Computed values

scalar-relativistic r2SCAN gives an isolated pair of neutral Ni and W atoms (lowest electronic state found, the interaction energy over the bare nuclei's repulsion) (remark: not checked against measurements; lacks spin-orbit coupling, which matters here) a V(r)/[Z₁Z₂e²/(4πε₀r)] at a separation of 1.6 Å of 0.000207, a V(r)/[Z₁Z₂e²/(4πε₀r)] at a separation of 1.8 Å of -2.56e-05 and a V(r)/[Z₁Z₂e²/(4πε₀r)] at a separation of 2 Å of -0.000120. scalar-relativistic r2SCAN gives an isolated pair of neutral Se and Rb atoms (lowest electronic state found, the interaction energy over the bare nuclei's repulsion) (remark: not checked against measurements) a V(r)/[Z₁Z₂e²/(4πε₀r)] at a separation of 0.3 Å of 0.134, a V(r)/[Z₁Z₂e²/(4πε₀r)] at a separation of 0.35 Å of 0.105, a V(r)/[Z₁Z₂e²/(4πε₀r)] at a separation of 0.4 Å of 0.0838, a V(r)/[Z₁Z₂e²/(4πε₀r)] at a separation of 0.45 Å of 0.0673, a V(r)/[Z₁Z₂e²/(4πε₀r)] at a separation of 0.5 Å of 0.0554 and a V(r)/[Z₁Z₂e²/(4πε₀r)] at a separation of 0.6 Å of 0.0369. scalar-relativistic r2SCAN predicts that an isolated pair of neutral N and I atoms (lowest electronic state found, the interaction energy over the bare nuclei's repulsion) (remark: not checked against measurements) has a V(r)/[Z₁Z₂e²/(4πε₀r)] at a separation of 1.8 Å of -0.000642 and a V(r)/[Z₁Z₂e²/(4πε₀r)] at a separation of 2 Å of -0.000829. scalar-relativistic r2SCAN predicts that an isolated neutral Ge–Rb atom pair (Φ = V/V$_C$, with V$_C$ the bare-nucleus Coulomb repulsion, lowest electronic state found) (remark: not checked against measurements) has a V(r)/[Z₁Z₂e²/(4πε₀r)] at a separation of 1.3 Å of 0.00342, a V(r)/[Z₁Z₂e²/(4πε₀r)] at a separation of 1.4 Å of 0.00252, a V(r)/[Z₁Z₂e²/(4πε₀r)] at a separation of 1.5 Å of 0.00185, a V(r)/[Z₁Z₂e²/(4πε₀r)] at a separation of 1.6 Å of 0.00136, a V(r)/[Z₁Z₂e²/(4πε₀r)] at a separation of 1.8 Å of 0.000730 and a V(r)/[Z₁Z₂e²/(4πε₀r)] at a separation of 2 Å of 0.000378. scalar-relativistic r2SCAN predicts that an isolated neutral K–Cd atom pair (Φ = V/V$_C$, with V$_C$ the bare-nucleus Coulomb repulsion, lowest electronic state found) (remark: not checked against measurements) has a V(r)/[Z₁Z₂e²/(4πε₀r)] at a separation of 3.25 Å of -1.14e-05 and a V(r)/[Z₁Z₂e²/(4πε₀r)] at a separation of 3.5 Å of -3.35e-05. scalar-relativistic r2SCAN predicts that an isolated neutral Ca–Cd atom pair (Φ = V/V$_C$, with V$_C$ the bare-nucleus Coulomb repulsion, lowest electronic state found) (remark: not checked against measurements) has a V(r)/[Z₁Z₂e²/(4πε₀r)] at a separation of 0.25 Å of 0.180, a V(r)/[Z₁Z₂e²/(4πε₀r)] at a separation of 0.3 Å of 0.143, a V(r)/[Z₁Z₂e²/(4πε₀r)] at a separation of 0.35 Å of 0.113, a V(r)/[Z₁Z₂e²/(4πε₀r)] at a separation of 0.4 Å of 0.0902, a V(r)/[Z₁Z₂e²/(4πε₀r)] at a separation of 0.45 Å of 0.0735 and a V(r)/[Z₁Z₂e²/(4πε₀r)] at a separation of 0.5 Å of 0.0608. scalar-relativistic r2SCAN predicts that an isolated neutral W–Bi atom pair (Φ = V/V$_C$, with V$_C$ the bare-nucleus Coulomb repulsion, lowest electronic state found) (remark: not checked against measurements) has a V(r)/[Z₁Z₂e²/(4πε₀r)] at a separation of 0.45 Å of 0.0410, a V(r)/[Z₁Z₂e²/(4πε₀r)] at a separation of 0.5 Å of 0.0316, a V(r)/[Z₁Z₂e²/(4πε₀r)] at a separation of 0.6 Å of 0.0196, a V(r)/[Z₁Z₂e²/(4πε₀r)] at a separation of 0.7 Å of 0.0128, a V(r)/[Z₁Z₂e²/(4πε₀r)] at a separation of 0.8 Å of 0.00855 and a V(r)/[Z₁Z₂e²/(4πε₀r)] at a separation of 0.9 Å of 0.00584. scalar-relativistic r2SCAN predicts that an isolated neutral Cd–Lu atom pair (Φ = V/V$_C$, with V$_C$ the bare-nucleus Coulomb repulsion, lowest electronic state found) (remark: not checked against measurements) has a V(r)/[Z₁Z₂e²/(4πε₀r)] at a separation of 2.6 Å of 5.22e-06 and a V(r)/[Z₁Z₂e²/(4πε₀r)] at a separation of 2.8 Å of -1.37e-05. scalar-relativistic r2SCAN predicts that an isolated pair of neutral Sn and Ba atoms (lowest electronic state found, the interaction energy over the bare nuclei's repulsion) (remark: not checked against measurements) has a V(r)/[Z₁Z₂e²/(4πε₀r)] at a separation of 0.35 Å of 0.0866, a V(r)/[Z₁Z₂e²/(4πε₀r)] at a separation of 0.4 Å of 0.0692, a V(r)/[Z₁Z₂e²/(4πε₀r)] at a separation of 0.45 Å of 0.0559, a V(r)/[Z₁Z₂e²/(4πε₀r)] at a separation of 0.5 Å of 0.0457, a V(r)/[Z₁Z₂e²/(4πε₀r)] at a separation of 0.6 Å of 0.0304 and a V(r)/[Z₁Z₂e²/(4πε₀r)] at a separation of 0.7 Å of 0.0211. scalar-relativistic r2SCAN predicts that an isolated neutral Cl–Bi atom pair (Φ = V/V$_C$, with V$_C$ the bare-nucleus Coulomb repulsion, lowest electronic state found) (remark: not checked against measurements) has a V(r)/[Z₁Z₂e²/(4πε₀r)] at a separation of 0.3 Å of 0.122, a V(r)/[Z₁Z₂e²/(4πε₀r)] at a separation of 0.35 Å of 0.0959, a V(r)/[Z₁Z₂e²/(4πε₀r)] at a separation of 0.4 Å of 0.0763, a V(r)/[Z₁Z₂e²/(4πε₀r)] at a separation of 0.45 Å of 0.0613, a V(r)/[Z₁Z₂e²/(4πε₀r)] at a separation of 0.5 Å of 0.0498 and a V(r)/[Z₁Z₂e²/(4πε₀r)] at a separation of 0.6 Å of 0.0343. scalar-relativistic r2SCAN gives an isolated pair of neutral Ba and Os atoms (lowest electronic state found, the interaction energy over the bare nuclei's repulsion) (remark: not checked against measurements; lacks spin-orbit coupling, which matters here) a V(r)/[Z₁Z₂e²/(4πε₀r)] at a separation of 1.2 Å of 0.00247, a V(r)/[Z₁Z₂e²/(4πε₀r)] at a separation of 1.3 Å of 0.00166, a V(r)/[Z₁Z₂e²/(4πε₀r)] at a separation of 1.4 Å of 0.00110, a V(r)/[Z₁Z₂e²/(4πε₀r)] at a separation of 1.5 Å of 0.000701, a V(r)/[Z₁Z₂e²/(4πε₀r)] at a separation of 1.6 Å of 0.000424 and a V(r)/[Z₁Z₂e²/(4πε₀r)] at a separation of 1.8 Å of 0.000107. scalar-relativistic r2SCAN predicts that an isolated neutral In–Sb atom pair (Φ = V/V$_C$, with V$_C$ the bare-nucleus Coulomb repulsion, lowest electronic state found) (remark: not checked against measurements) has a V(r)/[Z₁Z₂e²/(4πε₀r)] at a separation of 1.4 Å of 0.00189, a V(r)/[Z₁Z₂e²/(4πε₀r)] at a separation of 1.5 Å of 0.00132, a V(r)/[Z₁Z₂e²/(4πε₀r)] at a separation of 1.6 Å of 0.000913, a V(r)/[Z₁Z₂e²/(4πε₀r)] at a separation of 1.8 Å of 0.000411, a V(r)/[Z₁Z₂e²/(4πε₀r)] at a separation of 2 Å of 0.000149 and a V(r)/[Z₁Z₂e²/(4πε₀r)] at a separation of 2.2 Å of 1.04e-05. scalar-relativistic r2SCAN predicts that an isolated Cd⁰–Cd⁰ atom pair (Φ = V/V$_C$, with V$_C$ the bare-nucleus Coulomb repulsion, lowest electronic state found) (remark: not checked against measurements) has a V(r)/[Z₁Z₂e²/(4πε₀r)] at a separation of 1.4 Å of 0.00212, a V(r)/[Z₁Z₂e²/(4πε₀r)] at a separation of 1.5 Å of 0.00150, a V(r)/[Z₁Z₂e²/(4πε₀r)] at a separation of 1.6 Å of 0.00106, a V(r)/[Z₁Z₂e²/(4πε₀r)] at a separation of 1.8 Å of 0.000527, a V(r)/[Z₁Z₂e²/(4πε₀r)] at a separation of 2 Å of 0.000261 and a V(r)/[Z₁Z₂e²/(4πε₀r)] at a separation of 2.2 Å of 0.000126. scalar-relativistic r2SCAN predicts that an isolated neutral N–Ta atom pair (Φ = V/V$_C$, with V$_C$ the bare-nucleus Coulomb repulsion, lowest electronic state found) (remark: not checked against measurements; lacks spin-orbit coupling, which matters here) has a V(r)/[Z₁Z₂e²/(4πε₀r)] at a separation of 0.8 Å of 0.0143, a V(r)/[Z₁Z₂e²/(4πε₀r)] at a separation of 0.9 Å of 0.00904, a V(r)/[Z₁Z₂e²/(4πε₀r)] at a separation of 1 Å of 0.00546, a V(r)/[Z₁Z₂e²/(4πε₀r)] at a separation of 1.1 Å of 0.00304, a V(r)/[Z₁Z₂e²/(4πε₀r)] at a separation of 1.2 Å of 0.00138 and a V(r)/[Z₁Z₂e²/(4πε₀r)] at a separation of 1.3 Å of 0.000212. scalar-relativistic r2SCAN gives an isolated neutral He–Zr atom pair (Φ = V/V$_C$, with V$_C$ the bare-nucleus Coulomb repulsion, lowest electronic state found) (remark: not checked against measurements; r2SCAN's free Zr atom has a configuration that isn't the lowest in CCSD(T)) a V(r)/[Z₁Z₂e²/(4πε₀r)] at a separation of 2 Å of 0.000358, a V(r)/[Z₁Z₂e²/(4πε₀r)] at a separation of 2.2 Å of 0.000196 and a V(r)/[Z₁Z₂e²/(4πε₀r)] at a separation of 2.4 Å of 0.000139. scalar-relativistic r2SCAN gives an isolated neutral Sr–Ag atom pair (Φ = V/V$_C$, with V$_C$ the bare-nucleus Coulomb repulsion, lowest electronic state found) (remark: not checked against measurements) a V(r)/[Z₁Z₂e²/(4πε₀r)] at a separation of 0.7 Å of 0.0243, a V(r)/[Z₁Z₂e²/(4πε₀r)] at a separation of 0.8 Å of 0.0168, a V(r)/[Z₁Z₂e²/(4πε₀r)] at a separation of 0.9 Å of 0.0114, a V(r)/[Z₁Z₂e²/(4πε₀r)] at a separation of 1 Å of 0.00782, a V(r)/[Z₁Z₂e²/(4πε₀r)] at a separation of 1.1 Å of 0.00545 and a V(r)/[Z₁Z₂e²/(4πε₀r)] at a separation of 1.2 Å of 0.00384.